| crystal | case | functional | remark | IR intensity per cell from the dynamic dipole normal to the surface [km/mol] |
|---|---|---|---|---|
| alpha-cristobalite SiO2 (101) surface carrying 4.9 × 10¹⁴ single silanols/cm² | band of the O-H stretch of OH bonded to Si (one mode per cell) at the reacting site before the step B-O-H* + HfCl4 → B-O-HfCl3* + HCl (earlier: BCl3 binds at O-H and loses Cl as HCl, then H2O replaces the grafted group's Cl with OH, releasing HCl (twice)), 1.6 nm² cell | rev-vdW-DF2 | not checked against measurements | 17 |